low-density a-InGaZnO4 (ρ = 5.53 g/cm³), Ga atom (bonded to 4 O at 1.82 to 1.87 Å) (the highest in coupling of 3 such), quenched structure 1, no defects
functional: LAK on r2SCAN geometries
remark: such values missed their lab check; a learned potential made the glass
quadrupole coupling C_Q of ⁷¹Ga: 17.0 MHz

am-Ga2O3, Ga atom (bonded to 5 O at 1.88 to 2.02 Å), quenched structure 4, no defects
functional: HSE06 on r2SCAN geometries
remark: such values missed their lab check; a learned potential made the glass
quadrupole coupling C_Q of ⁷¹Ga: -11.5 MHz

a-InGaZnO (In:Ga:Zn = 1:3:2), Ga atom (bonded to 5 O at 1.86 to 2.02 Å), quenched structure 3, no defects
functional: HSE06 on r2SCAN geometries
remark: such values missed their lab check; a learned potential made the glass
quadrupole coupling C_Q of ⁷¹Ga: 23.9 MHz

a-InGaZnO (In:Ga:Zn = 1:3:6), Ga atom (bonded to 4 O; 3.42 Å from the defect) at an O vacancy (charge 0; the missing O was bonded to 2 Ga and 1 Zn; nearest metals Ga at 1.3 Å, Ga at 1.7 Å, Zn at 2.3 Å, Ga at 3.1 Å and Zn at 3.1 Å)
functional: LAK on r2SCAN geometries
remark: such values missed their lab check; a learned potential made the glass
quadrupole coupling C_Q of ⁷¹Ga: -11.6 MHz

a-InGaZnO (In:Ga:Zn = 2:2:1), Ga atom (bonded to 4 O; 3.55 Å from the defect) at interstitial H (charge -1; as a hydroxyl; nearest metals Zn at 2.6 Å, In at 2.7 Å, In at 2.8 Å, In at 3.0 Å and Ga at 3.2 Å)
functional: HSE06 on r2SCAN geometries
remark: such values missed their lab check; a learned potential made the glass; metals trap two of the electrons, and in HSE06 such forms are almost never as stable as charge +1; includes a lasting rearrangement of the glass
quadrupole coupling C_Q of ⁷¹Ga: 18.2 MHz

a-InGaZnO (In:Ga:Zn = 2:1:2), Ga atom (with a share of the trapped electrons; neighbours O at 1.84, 1.85, 1.86 and 1.89 Å; nearest metal Ga at 2.96 Å; 2.4 Å from the defect) at an O vacancy (charge 0; the missing O was bonded to 1 In, 1 Ga and 1 Zn; nearest metals Zn at 1.7 Å, In at 1.8 Å, Ga at 2.4 Å, Zn at 2.9 Å and In at 3.2 Å)
functional: LAK on r2SCAN geometries
remark: such values missed their lab check; a learned potential made the glass
quadrupole coupling C_Q of ⁷¹Ga: 34.6 MHz
field-gradient asymmetry η: 0.33